Simulation summary

HSE06 predicts that the (11-20) surface of NaLuSe2 (R-3m) (10.0 Å film) has a theoretical minimum direct energy gap of 2.614 eV.
rVV10 predicts that ordered WS1.5Te0.5 (Cm) has a directional harmonic mean hole mass ⟨1/mh*⟩⁻¹ of 0.885 m_e, a Hill shear modulus of 32.57 GPa, an isotropic Young's modulus in the Voigt–Reuss–Hill (VRH) scheme of 81.01 GPa and a Voigt-Reuss-Hill Poisson ratio ν_VRH of 0.243.